Calculated properties

B1 Br2 Zr2 (P-3m1); rev-vdW-DF2; volume per atom 21.0 A^3/atom
cesium tetrachloromercurate (P21/c); r2SCAN+rVV10; formation enthalpy -1.73 eV/atom